Calculated properties

When BiMn2GaS6 (P21/m) is calculated with r2SCAN meta-GGA, the d(log moment)/d(log volume) is 0.20.